With WC, we obtain for Ca2Rh3Ni (space group R-3m, #166) (-1% [1-100] uniaxial strain) a D(E) averaged from about 0.2 eV below to about 0.2 eV above E_F of 0.914 states/eV per atom.
With GGA-PBEsol, we obtain for Sb3Al2AsN2P2 (space group Cm, #8) a D(E) averaged from about 0.2 eV below to about 0.2 eV above E_F of 0.108 states/eV per atom.
Calculations on Nb6InSn (space group Pm-3, #200) with HSE yield a D(E) averaged from about 0.2 eV below to about 0.2 eV above E_F of 1.220 states/eV per atom.
With r²SCAN, we obtain for Hf3NbCN3 (space group Pm-3m) a D(E) averaged from about 0.2 eV below to about 0.2 eV above E_F of 0.328 states/eV per atom.
With r²SCAN+rVV10, we obtain for MoZn2Al (space group P4/mmm, #123) (shear strain of +4.5% between the [100] and [001] directions) a D(E) averaged from about 0.2 eV below to about 0.2 eV above E_F of 0.547 states/eV per atom, a Fermi-surface average of v_F of 3.796 10⁵ m/s, an energy relative to the unstrained structure of 10.19 meV atom⁻¹ and a stress in shear of 5.080 GPa.
With DFT-LDA, we obtain for YAlSi (space group P-62m, #189) a D(E) averaged from about 0.2 eV below to about 0.2 eV above E_F of 0.341 states/eV per atom.
Calculations on L12 VRh3 (+2.4% [001] uniaxial strain) with SCAN yield a D(E) averaged from about 0.2 eV below to about 0.2 eV above E_F of 0.537 states/eV per atom, a Fermi-surface average of v_F of 5.109 10⁵ m/s, an energy relative to the unstrained structure of 5.628 meV atom⁻¹ and a tension-positive uniaxial stress of 8.695 GPa.
With MN12-SX, we obtain for Ir3Ga (space group P4/mmm, #123) a D(E) averaged from about 0.2 eV below to about 0.2 eV above E_F of 0.434 states/eV per atom and a Fermi-surface average of v_F of 7.602 10⁵ m/s.